Simulation summary

According to LAK on r²SCAN geometries, a Zn atom (bonded to 4 O at 1.89 to 1.99 Å) in amorphous Ga-Zn-O with Ga:Zn = 1:5 (sample 4, generated by quenching, no defect introduced) (remark: such values missed their lab check; a learned potential made the glass; the sign means little, as η is near 1) has a quadrupole coupling C_Q of ⁶⁷Zn of -17.3 MHz.

At the r²SCAN level, an O atom (bonded to 3 In; 2.83 Å from the defect) at interstitial H (charge -1; as a hydroxyl; nearest metals Ga at 2.3 Å, In at 2.7 Å, In at 2.8 Å, In at 2.9 Å and In at 3.1 Å) in amorphous In-Ga-O with In:Ga = 3:1 (remark: not checked against measurements; a learned potential made the glass; metals trap two of the electrons, and in HSE06 such forms are almost never as stable as charge +1; includes a lasting rearrangement of the glass; without the cell's charged background, about 0.2 eV higher per unit of positive charge; with the core hole its sign may differ) shows an initial-state O 1s binding-energy shift (relative to its element's mean in the defect-free film) of -0.35 eV and an initial-state O 1s binding-energy shift (relative to the same atom without the defect) of -0.11 eV.

According to r²SCAN, a substitutional Co atom in C in Fd-3m (spin magnetic moments of 2 and 3 μB in charge states -1 and -2, respectively) (remark: such energies were too low in their lab check) has a vertical photoionization energy (electron release from charge -2) of 0.39 eV, a vertical emission energy if radiative (hole capture at charge -2) of 3.97 eV and a vertical photoionization energy (hole release from charge -1) of 4.34 eV.

At the r²SCAN+rVV10 level, a Nb atom occupying a Bi lattice site in α-Bi₂Te₃ shows a distance from the Nb atom to its nearest neighbour, Te (charge +2) of 2.75 Å, a displacement of the Nb atom from the lattice site (charge +2) of 0.09 Å, a distance from the Nb atom to its nearest neighbour, Te (charge +1) of 2.83 Å, a displacement of the Nb atom from the lattice site (charge +1) of 0.17 Å, a distance from the Nb atom to its nearest neighbour, Te (charge 0) of 2.87 Å and a displacement of the Nb atom from the lattice site (charge 0) of 0.19 Å.

According to DD-PBE0 on HSE06 geometries, Cu on Y's site in cubic Y2O3 in Ia-3 (charge +1, spin 1/2, on the Y site with 6 O at a mean 2.28 Å, about C1 symmetry, nucleus: O with 1 Cu at 1.91 Å and 3 Y at 2.35 to 2.74 Å, 3.05 Å from the atom with the most spin) has an isotropic ¹⁷O hyperfine coupling a of -4.45 MHz, an axial ¹⁷O hyperfine coupling b (A∥ = a + 2b) of -4.68 MHz, a quadrupole coupling eQVzz/h of ¹⁷O of -7.80 MHz and a net spin on the atom (in its Voronoi cell) of 0.028 electrons.

At the r²SCAN level, an F interstitial located at the Sigma 11 (113)[1-10] symmetric tilt boundary in fluorite CoSi₂ (1 solute atom per 0.94 nm²) (remark: not checked against measurements; it's nearly two separate defects in one place; on the faces it's nearly two separate defects; the host has moments that may be an artifact; the fracture surfaces are metastable) shows a Rice-Wang change in the work of separation per solute atom (negative if embrittling) (solute left where the cleavage finds it) of -1.26 eV, a change in the work of separation per area (solute left where the cleavage finds it) of -0.22 J/m² and a free-surface segregation energy from its most stable form, which pushes one Co off its site into an interstice, in bulk CoSi2 (negative if bound) (solute left where the cleavage finds it) of -3.02 eV.

At the r²SCAN+rVV10 level, the band of the Ge-H stretch of GeH bonded to three Ge (one mode per cell) at the reacting site before the step S-H* + MoO2Cl2 → S-MoO2Cl* + HCl on Ge(100)-(2×1), with one SH and one H on each dimer, and every SH on the same side of the row (1.3 nm² cell) shows a mean length of the stretching bonds of 1.542 Å and a Cartesian force constant between the bond's two atoms (along the bond) of 15.1 eV/Å².

At the GGA-PBEsol level, the band of the rock of CH3 bonded to N (mixed with the rock of CH3 bonded to C; the lower in wavenumber of 2 such; 6 modes per cell) at the reacting site after the step Si-H* + Hf(NEtMe)4 → Si-Hf(NEtMe)3* + HNEtMe on Si0.5Ge0.5(100)-(2×1), with one H on each dimer atom (1.2 nm² cell) (remark: not checked against measurements; one random arrangement of the alloy; the product may have lower forms) shows an infrared intensity (per cell, field normal to the surface) of 7.4 km/mol.

According to PBEsol on HSE06 geometries, a complex of a vacancy on the C sublattice and an Al atom occupying a Si lattice site in 3C-SiC in F-43m (3C polytype, charge 0, spin 1/2, about Cs symmetry, nucleus: C with 4 Si at 1.86 to 1.89 Å, 4.88 Å from the atom with the most spin, mean of 2 alike) (remark: another electronic state than HSE06's) has an isotropic ¹³C hyperfine coupling a of 13.0 MHz, an axial ¹³C hyperfine coupling b (A∥ = a + 2b) of 0.49 MHz and a net spin on the atom (in its Voronoi cell) of 0.009 electrons.

According to PBEsol on rescaled r²SCAN geometries, an unsupported (001) film with a thickness of 1.17 nm, made of molybdenum silicide (MoSi₂) in I4/mmm (conduction along [110] at 300 K, slab of 9 atomic layers cleaved to leave Si 1.29 Å above the underlying Mo plane on each face, ordered array of 9.7 N adatoms per nm² on the upper face) (remark: not checked against measurements) has a ballistic conductance per width (Fermi level shifted by -0.2 eV) of 4.84 G₀/nm, a ballistic conductance per width (Fermi level shifted by -0.1 eV) of 5.62 G₀/nm, a ballistic conductance per width (Fermi level shifted by +0.1 eV) of 7.49 G₀/nm and a ballistic conductance per width (Fermi level shifted by +0.2 eV) of 8.06 G₀/nm.

At the HSE level, Ca on Hf's site next to F on O's site in monoclinic HfO2 in P21/c (charge 0, spin 1/2, on the O site with 3 Hf at a mean 2.08 Å, about C1 symmetry, nucleus: O with 2 Hf at 2.04 to 2.12 Å, 1 O at 2.13 Å and 1 Ca at 2.35 Å, with the most spin) (remark: this charge is never the stable one) shows a principal ¹⁷O hyperfine value (smallest in size) of 49.7 MHz, a principal ¹⁷O hyperfine value (middle in size) of 51.5 MHz, a principal ¹⁷O hyperfine value (largest in size) of -242 MHz and a core-polarization part of the isotropic ¹⁷O hyperfine coupling of 83.6 MHz.

According to RPBE on rescaled r²SCAN geometries, an I interstitial in hafnium nitride (HfN) in Fm-3m (lowest-energy site, I kicks out N and occupies its site, I coordinated by 6 Hf and 12 N, host N displaced off-lattice, I referenced to gas-phase I2) (remark: not checked against measurements; the lowest interstitial has a host atom off its site, which may take a high barrier to reach; the small cell strains the interstitial, raising its energy) has a solution energy (without zero-point energy) of 13.62 eV and a solution energy (with zero-point energy from r2SCAN) of 13.66 eV.

At the HSE06 on r²SCAN geometries level, an O atom (bonded to 3 Zn; 3.11 Å from the defect) at an O vacancy (charge +2; the missing O was bonded to 2 In and 1 Zn; nearest metals In at 2.4 Å, In at 2.4 Å, Zn at 2.7 Å, Zn at 3.0 Å and Zn at 3.4 Å) in amorphous In-Zn-O with In:Zn = 1:3 (remark: such values missed their lab check; a learned potential made the glass) shows a quadrupole coupling C_Q of ¹⁷O of 4.90 MHz.

At the rev-vdW-DF2//r²SCAN+rVV10 level, the etch step H(g) → H (on the site's neighbour Si), with none of the surface's bonds parted, though Si-Si is stretched to 2.9 Å (the first reaction of H• near the C-Si back bond of (*Si)2(*SiH)CH; C in place of the reacting Si atom) on (100) silicon with a 2×1 dimer reconstruction and every dimer atom singly H-terminated (A_cell = 1.18 nm²) (remark: not checked against measurements) shows a reaction energy (from the separated reactants to the product) of -1.21 eV.

According to r²SCAN+rVV10, the reaction H2(g) + Cl* → H* + HCl(g) (exchange with a surface group; the molecule's H atom bonds to the surface group's Cl atom, and the rest of the molecule stays on the surface) at a surface In atom on otherwise clean InP(001)-2×4 with mixed dimers (a neighbouring P bears H, 2.77 nm² cell) (remark: not checked against measurements) has an adsorption energy before reaction (negative if bound) of -0.07 eV, a reaction energy (from the separated reactants to the separated products) of 1.24 eV, a reaction energy (from the separated reactants to the adsorbed products, before desorption) of 1.00 eV and a desorption energy of the gaseous product of 0.24 eV.

According to r²SCAN, an O atom (bonded to 1 Ga and 3 Zn; 2.84 Å from the defect) at interstitial H (charge -1; as H on metal; nearest metals Ga at 1.6 Å, Zn at 2.1 Å, Ga at 2.9 Å, Zn at 3.0 Å and Zn at 3.3 Å) in amorphous Ga-Zn-O with Ga:Zn = 1:1 (remark: not checked against measurements; a learned potential made the glass; usually not the lowest form at this charge; without the cell's charged background, about 0.2 eV higher per unit of positive charge; with the core hole its sign may differ) has an initial-state O 1s binding-energy shift (relative to its element's mean in the defect-free film) of 0.60 eV and an initial-state O 1s binding-energy shift (relative to the same atom without the defect) of 0.06 eV.